Computed values

Crystal & Method & Remark & Result \\
\hline
P-4m2 AlGaAs2(100) [zincblende (110)] on I-42d CuGaSe2(110) & r²SCAN+rVV10 & - & work of interfacial separation 1.55 J m-2; shortest film–substrate distance 2.33 Å; interface dipole Δ -0.0418 eV \\
Fm-3m NaBr(100) on Pnma Ca2SiO4(100) & r²SCAN+rVV10 with HSE06 band edges & - & valence band step from the substrate to the film -0.0142 eV; conduction band step from the substrate to the film -0.607 eV \\
MgBe$_{2}$N$_{2}$(0001) (P-3m1)/CuInSe$_{2}$(103) (I-42d) junction & r²SCAN+rVV10 with HSE06 band edges & - & valence band step from the substrate to the film -0.254 eV; conduction band step from the substrate to the film 4.43 eV \\
Ca$_{3}$SiO(110) (Pnma)/Bi$_{2}$O$_{2}$Se(112) (I4/mmm) stack & r²SCAN+rVV10 & - & work of interfacial separation 1.65 J m-2; shortest film–substrate distance 2.26 Å; interface dipole Δ -1.04 eV \\
HoTe(100) (Fm-3m)/ZrO$_{2}$(111) (Fm-3m) & r²SCAN+rVV10 with HSE06 band edges & this method failed a lab check: a barrier's change between two metals on one substrate; 4f levels left out & Schottky barrier to the conduction band 0.213 eV; Schottky barrier to the valence band 4.78 eV \\
NdZn(110) (Pm-3m)/AlAs(110) (F-43m) & r²SCAN+rVV10 with HSE06 band edges & this method failed a lab check: a barrier's change between two metals on one substrate; 4f levels left out & Schottky barrier to the conduction band 0.605 eV; Schottky barrier to the valence band 1.38 eV \\
Pd$_{2}$B(010) (Pnnm)/Cu$_{2}$CdGeTe$_{4}$(001) (I-42m) stack & r²SCAN+rVV10 & - & shortest film–substrate distance 2.03 Å; interface dipole Δ -0.0107 eV \\
I4/mmm MoSi2(101) on I4/mmm La2O2Te(101) & r²SCAN+rVV10 & this method failed a lab check: work of separation & work of interfacial separation 0.623 J m-2 \\
Au(111) (Fm-3m)/AlN(10-10) (P6$_{3}$mc) & r²SCAN+rVV10 with HSE06 band edges & this method failed a lab check: a barrier's change between two metals on one substrate & Schottky barrier to the conduction band 3.18 eV; Schottky barrier to the valence band 2.46 eV \\
Ba$_{3}$Nb$_{2}$O$_{8}$(0001) (R-3m)/RbDyO$_{2}$(0001) (R-3m) stack & r²SCAN+rVV10 & - & work of interfacial separation 0.722 J m-2; shortest film–substrate distance 2.69 Å; interface dipole Δ 1.52 eV \\
a-Al$_{0.6}$B$_{0.4}$O$_{0.91}$N$_{0.39}$ deposited on GaN & r²SCAN with hybrid band edges & a learned potential made the glass & hole barrier height 0.189 eV \\
VRh$_{3}$(111) (Pm-3m)/MoS$_{2}$(0001) (P6$_{3}$/mmc) & r²SCAN+rVV10 with HSE06 band edges & this method failed a lab check: a barrier's change between two metals on one substrate & Schottky barrier to the conduction band 0.518 eV; Schottky barrier to the valence band 0.929 eV \\
WC(10-10) (P-6m2)/Cs$_{2}$ZrCl$_{6}$(100) (Fm-3m) stack & r²SCAN+rVV10 & - & shortest film–substrate distance 3.37 Å; interface dipole Δ 0.402 eV \\
monolayer BiOI on Hf(10-10) & r²SCAN+rVV10 & the sheet didn't stay whole & work per unit area to rigidly separate the interface 1.07 J m-2; interfacial separation d$_{int}$ 2.41 Å; WF of the contact 3.96 eV; ΔE$_{vac}$ on adding the sheet 0.167 eV \\
BaZrO$_{3}$(110) (Pm-3m)/MgB$_{7}$(010) (Imma) junction & r²SCAN+rVV10 with HSE06 band edges & - & valence band step from the substrate to the film -3.45 eV; conduction band step from the substrate to the film -0.925 eV \\
KMnF$_{3}$(100) (Pm-3m)/GaSb(100) (F-43m) stack & r²SCAN+rVV10 & - & work of interfacial separation 0.797 J m-2; shortest film–substrate distance 1.96 Å; interface dipole Δ -1.21 eV \\
GdInO$_{3}$(10-10) (P6$_{3}$cm)/ScN(100) (Fm-3m) junction & r²SCAN+rVV10 with HSE06 band edges & 4f levels left out & valence band step from the substrate to the film -2.35 eV; conduction band step from the substrate to the film 0.272 eV \\
LaMg(100) (Pm-3m)/HfO$_{2}$(100) (Pca2$_{1}$) stack & r²SCAN+rVV10 & this method failed a lab check: work of separation & work of interfacial separation 1.61 J m-2 \\
WTeSe on PtTeSe & r²SCAN+rVV10 with HSE06 band edges & this method failed a lab check: barrier for holes & valence band step from the top layer to the bottom layer -0.180 eV \\
Fm-3m YB12(110) on F-43m ScPdSb(110) & r²SCAN+rVV10 with HSE06 band edges & this method failed a lab check: a barrier's change between two metals on one substrate & Schottky barrier to the conduction band 0.289 eV; Schottky barrier to the valence band 0.111 eV \\
PtSi(100) (Pnma)/AlN(10-10) (P6$_{3}$mc) stack & r²SCAN+rVV10 & - & shortest film–substrate distance 1.76 Å; interface dipole Δ 0.809 eV \\
Im-3m Na(110) on Fm-3m Pd(111), fit 2 & r²SCAN+rVV10 & - & work of interfacial separation 1.90 J m-2; shortest film–substrate distance 2.64 Å; contact potential difference -2.38 eV \\
SiC(110) (F-43m)/CdSe(110) (F-43m) stack & r²SCAN+rVV10 & - & work of interfacial separation 1.34 J m-2; shortest film–substrate distance 2.23 Å; interface dipole Δ 0.511 eV \\
Pt(100) (Fm-3m)/ZrSiO$_{4}$(110) (I4$_{1}$/amd) stack & r²SCAN+rVV10 & - & shortest film–substrate distance 2.08 Å; interface dipole Δ 0.730 eV \\
β-AlGaO3/β-Al0.25In0.25Ga1.5O3 on β-Ga2O3(010) & a dielectric-dependent hybrid + spin-orbit coupling & - & conduction band step from the first layer to the second layer -1.10 eV; calculated energy gap of the first layer 6.12 eV; calculated energy gap of the second layer 5.02 eV \\
BaTe(100) (Fm-3m)/Rb$_{3}$AuO(100) (Pm-3m) junction & r²SCAN+rVV10 with HSE06 band edges & - & valence band step from the substrate to the film 0.474 eV; conduction band step from the substrate to the film 1.55 eV \\
Pm-3m SrTiO3(110) on Cmc21 ZrGeTe4(010) & r²SCAN+rVV10 & - & work of interfacial separation 0.364 J m-2; shortest film–substrate distance 2.79 Å; interface dipole Δ 0.0809 eV \\
F-43m CdTe(110) on I-42d CuInSe2(110) & r²SCAN+rVV10 & - & work of interfacial separation 0.333 J m-2; shortest film–substrate distance 2.72 Å; interface dipole Δ -0.371 eV \\
SrBi$_{2}$Ta$_{2}$O$_{9}$(100) (Cmc2$_{1}$)/ZnGa$_{2}$Se$_{4}$(100) (I-4) stack & r²SCAN+rVV10 & - & work of interfacial separation 0.790 J m-2; shortest film–substrate distance 1.92 Å; interface dipole Δ -0.592 eV \\
ZnCdTe (6.25% Zn)/InAlSb (50% In) interface, pseudomorphic on Zn$_{0.0625}$Cd$_{0.9375}$Te(110) & HSE06 + spin-orbit coupling & this method failed a lab check: barrier for electrons & conduction band step from the first layer to the second layer -0.0561 eV \\
Ta(110) (Im-3m)/Sb$_{2}$Se$_{3}$(100) (Pnma) stack & r²SCAN+rVV10 & - & shortest film–substrate distance 2.50 Å; interface dipole Δ 0.154 eV \\
Ta$_{3}$AlC$_{2}$(0001) (P6$_{3}$/mmc)/PbS(111) (Fm-3m) & r²SCAN+rVV10 with HSE06 band edges & this method failed a lab check: a barrier's change between two metals on one substrate & Schottky barrier to the valence band 0.647 eV \\